Computed values

According to PBE0@PBE, a sheet of InGaSe2 [P3m1] (3 layers) (remark: doubtful) has a VBM depth below vacuum of 6.37 eV.
At the PBE+D3(BJ) level, tetragonal rutile SnO₂(001) (8.1 Å thick film) shows a VBM depth below vacuum of 6.27 eV. In the lab, SnO2 (P42/mnm) shows an ionisation energy of 8.6 eV.
At the rVV10 level, a sheet of orthorhombic PdS2 [Pbca] (2 layers) shows a VBM depth below vacuum of 5.36 eV.
At the RPBE level, the (11-20) surface of wurtzite AlAs [P63mc] (6.0 Å film) shows a VBM depth below vacuum of 5.24 eV. When AlAs (F-43m) is measured, the ionisation energy is 6 eV.
At the DFT (LDA) level, ordered Ga₀.₅Al₀.₅P(11-20) [P3m1] (3.9 Å thick film) shows a VBM depth below vacuum of 6.06 eV.
According to PBE+D3, In₃PAsSb(11-20) [P3m1] (6.6 Å thick film) has a VBM depth below vacuum of 4.82 eV.
According to BLYP, the (001) surface of θ-Al2O3 [C2/m] (22.0 Å film) has a VBM depth below vacuum of 6.37 eV.
At the DFT-PBEsol level, Na₃AsS₄(001) [P-42₁c] (14.4 Å thick film) shows a VBM depth below vacuum of 5.93 eV.
According to DFT-HSE06, the (11-20) surface of SnGe2SeTe2 [P3m1] (8.3 Å film) has a VBM depth below vacuum of 4.86 eV.
According to revPBE, ordered Cd₀.₅Zn₀.₅S(11-20) [P3m1] (9.8 Å thick film) has a VBM depth below vacuum of 5.99 eV.
According to DFT (LDA), a 2D sheet of rhombohedral BN (2 monolayers) (remark: doubtful) has a VBM depth below vacuum of 5.99 eV.
According to PBE+D3, In₅Sb₄Bi(11-20) [R3m] (7.0 Å thick film) has a VBM depth below vacuum of 4.34 eV.
At the DFT-PBE level, the (010) surface of In5P3As2 [Cm] (6.4 Å film) shows a VBM depth below vacuum of 5.09 eV.
According to DFT-PBE, N-phase NbNaO₃(11-20) (8.1 Å thick film) has a VBM depth below vacuum of 7.23 eV.
At the PBE0 level, Al₂ScInO₆(010) [P2₁/c] (10.3 Å thick film) shows a VBM depth below vacuum of 7.53 eV.
At the DFT-PBE level, the (001) surface of MgHf2O5 [Cmcm] (15.7 Å film) shows a VBM depth below vacuum of 5.43 eV.